{"formula": "surface reaction Si3H8(ads) → SiH3SiH2SiH2(ads) + H(ads) on Co/Si-terminated CoSi(100) initially covered with CO at 3.4 per nm²", "case": "1.17 nm² cell", "xc": "r²SCAN+rVV10//rev-vdW-DF2", "remark": "not checked against measurements; it may split as it lands; an adsorbate has partly split; the slab's lower magnetic state isn't used", "ΔE of reaction with adsorbates at infinite separation [eV]": -0.81}
{"formula": "clean GaSb(110) surface", "case": "reaction Si (adatom) + Ga (top layer) → Si (top layer) + Ga (adatom) (incorporation of an adatom), 1.58 nm² cell", "xc": "r²SCAN+rVV10", "mean adatom–host bond distance for silicon [Å]": 2.56, "⟨r⟩ of the Si–host bonds with Si embedded in the topmost layer [Å]": 2.62}
{"formula": "gas-phase oxidative addition Rh(hfac)(CO) + SiH2Cl2 -> RhH(SiHCl2)(hfac)(CO) (hfac = hexafluoroacetylacetonate)", "case": "hfac: hexafluoroacetylacetonate", "xc": "PW6B95-D3(BJ)//ωB97X-D3(BJ)", "remark": "the same calculation in ωB97M-V missed its lab check on transition metals' reaction enthalpies", "enthalpy of reaction at 298 K [kJ mol⁻¹]": -169.0}
{"formula": "amorphous In-Ga-Zn oxide (In:Ga:Zn = 2:3:1)", "case": "In atom (with a share of the trapped electrons; neighbours O at 2.15, 2.20, 2.33 and 2.57 Å; nearest metal In at 2.88 Å; 3.06 Å from the defect) at interstitial H (charge -1; as a hydroxyl; nearest metals Ga at 2.4 Å, Ga at 2.8 Å, Zn at 2.8 Å, In at 2.9 Å and In at 3.1 Å)", "xc": "DFT (r2SCAN)", "remark": "not checked against measurements; a learned potential made the glass; it may ionize in a larger cell; metals trap two of the electrons, and in HSE06 such forms are almost never as stable as charge +1; includes a lasting rearrangement of the glass; without the cell's charged background, about 0.2 eV higher per unit of positive charge; with the core hole its sign may differ", "initial-state contribution to the In 1s binding energy shift from the average over In atoms in the defect-free film [eV]": 0.16, "change in the atom's initial-state In 1s binding energy on introducing the defect [eV]": -0.38}
{"formula": "non-crystalline In-Zn oxide of metal composition In:Zn = 1:2", "case": "Zn atom (bonded to 4 O at 1.94 to 2.00 Å), defect-free, quenched sample 7", "xc": "HSE06 on r²SCAN geometries", "remark": "such values missed their lab check; a learned potential made the glass; the sign means little, as η is near 1", "⁶⁷Zn quadrupole coupling constant (C_Q) [MHz]": -17.5}
{"formula": "H-terminated InN(000-1)", "case": "reaction Al(CH3)3(g) + H* → Al(CH3)2* + CH4(g) (exchange with a surface group; the molecule's C atom bonds to the surface group's H atom, and the rest of the molecule stays on the surface) at a surface N atom, H on three top atoms in four, 1.30 nm² cell", "xc": "r²SCAN+rVV10", "remark": "not checked against measurements", "reactant adsorption energy (negative if bound) [eV]": -2.44, "E(separated products) − E(separated reactants) [eV]": -1.22, "E(adsorbed products) − E(separated reactants), before desorption [eV]": -1.42, "product desorption energy [eV]": 0.20}
{"formula": "amorphous Ga-Zn oxide (Ga:Zn = 5:1)", "case": "O atom (bonded to 2 Ga and 1 Zn; 3.94 Å from the defect) at interstitial H (charge -1; as H on metal; nearest metals Ga at 1.6 Å, Zn at 1.9 Å, Ga at 3.0 Å, Ga at 3.2 Å and Ga at 3.2 Å)", "xc": "LAK on r²SCAN geometries", "remark": "such values missed their lab check; a learned potential made the glass; usually not the lowest form at this charge", "¹⁷O quadrupolar coupling constant C_Q [MHz]": -2.67}
{"formula": "molybdenum monophosphide (MoP)", "sg": "P-6m2", "case": "Au diffusing by the vacancy mechanism, on P's site, paired with a vacancy of P", "xc": "DFT (r2SCAN)", "remark": "this method missed its lab check", "Q at fixed vacancy concentration [eV]": 1.67}
{"formula": "non-crystalline In-Ga oxide of metal composition In:Ga = 3:1", "case": "In atom (bonded to 6 O; 3.73 Å from the defect) at an O vacancy holding two H (charge 0; as two H on metals; the missing O was bonded to 4 In; nearest metals In at 2.2 Å, In at 2.2 Å, In at 2.2 Å, In at 2.4 Å and In at 3.7 Å)", "xc": "LAK on r²SCAN geometries", "remark": "such values missed their lab check, which had only other elements; a learned potential made the glass", "C_Q (e²qQ/h) of ¹¹⁵In [MHz]": 105}
{"formula": "amorphous multicomponent oxide with In, Ga and Zn cations in a mole ratio of 5:1:6", "case": "O atom (bonded to 1 In, 1 Ga and 1 Zn; 2.98 Å from the defect) at an O vacancy (charge +2; the missing O was bonded to 2 In and 2 Zn; nearest metals Zn at 2.2 Å, In at 2.2 Å, Zn at 2.6 Å, In at 2.6 Å and Ga at 3.3 Å)", "xc": "DFT (r2SCAN)", "remark": "not checked against measurements; a learned potential made the glass; without the cell's charged background, about 0.2 eV higher per unit of positive charge; with the core hole its sign may differ", "initial-state contribution to the O 1s binding energy shift from the average over O atoms in the defect-free film [eV]": 0.41, "change in the atom's initial-state O 1s binding energy on introducing the defect [eV]": 0.14}
{"formula": "non-crystalline In-Ga oxide of metal composition In:Ga = 1:5", "case": "O atom (neighbours Ga at 1.90 Å (which has 4 O), Ga at 1.93 Å (4 O), Ga at 1.97 Å (4 O); 1.5 Å from the defect) at an O vacancy (charge +2; the missing O was bonded to 3 Ga; nearest metals Ga at 1.4 Å, Ga at 2.2 Å, Ga at 2.4 Å, Ga at 3.4 Å and Ga at 3.5 Å)", "xc": "r²SCAN with a full core hole", "remark": "such values missed their lab check; a learned potential made the glass; the structure isn't a minimum in HSE06; includes a lasting rearrangement of the glass", "O K-edge absorption onset shift relative to the same atom without the defect [eV]": 0.89, "O K-edge XAS spectral centroid relative to that of the same atom in the absence of the defect [eV]": -0.16}
{"formula": "a single Al adatom on monolayer 1T-PtSe2", "xc": "r²SCAN+rVV10", "remark": "this method missed its lab check on barriers; may depend on the cell and k-mesh", "minimum activation energy for surface diffusion by hopping [eV]": 0.325}
{"formula": "adsorbed CCCHCC on CoAl(110) (mixed Al/Co termination, AlCl precoverage 5.5 nm⁻²)", "case": "0.91 nm² cell", "xc": "r²SCAN+rVV10//rev-vdW-DF2", "remark": "the same calculation in rev-vdW-DF2 missed its lab check on clean surfaces; the slab's lower magnetic state isn't used", "formation energy relative to CH4(g) and H2(g) [eV]": 8.67, "coverage-induced change in adsorption energy from the clean surface (positive if weaker) [eV]": 1.19}
{"formula": "Al2O3 on InGa3Zn2O8 (both amorphous)", "case": "O atom (bonded to 1 H at 0.96 Å, 1 Ga at 1.85 Å and 1 Zn at 2.10 Å; bonded to the added H; 1.9 Å into the amorphous InGa3Zn2O8 from the interface) at a Ga vacancy with added H (charge -2; 1.6 Å into the amorphous InGa3Zn2O8 from the interface) in a stack", "xc": "PBEsol ΔSCF on HSE06 geometries", "remark": "atoms' shifts narrowly missed their lab check; one small model of the interface; includes a wider rearrangement of the stack; atoms move off their sites", "O 1s core-level shift (CLS) referenced to the same atom in the defect-free cell [eV]": 0.74, "O 1s core-level shift in the initial-state approximation, with respect to the same atom in the absence of the defect [eV]": 0.03, "final-state (screening) contribution to the O 1s binding energy shift relative to the same atom in the defect-free structure [eV]": 0.71}
{"formula": "bare Mo(110)", "case": "surface Mo atom (bonded to 10 Mo, and to C of the adsorbate; 0.1 Å above the adsorbate-free surface's top heavy atom; one of 2 alike) beside intact adsorbed CH2, coverage 0.89 per nm²", "xc": "r²SCAN+rVV10", "shortest Mo-Mo bond distance [Å]": 2.69, "d_max(Mo–Mo) [Å]": 3.15, "r(Mo_surf–C_ads) [Å]": 2.38}
{"formula": "titanium disilicide (TiSi2)", "sg": "Fddd", "case": "cobalt atoms randomly occupying titanium lattice sites, 2.9 per 100 lattice sites, or 9% of the Ti sites", "xc": "r²SCAN on PBEsol geometries", "approximate Ti share of the projected DOS at the Fermi level [%]": 69, "approximate Si share of the projected DOS at the Fermi level [%]": 17, "approximate Co share of the projected DOS at the Fermi level [%]": 14}